Calculated properties

GeSi3TaTi [C2, #5], at 4.5 GPa | DFT-PBE | volume: 15 Å³/atom
CaClMoS2 [I-4m2, #119], -1.5% uniaxial strain along [100] | DFT (LDA) | volume: 23 Å³/atom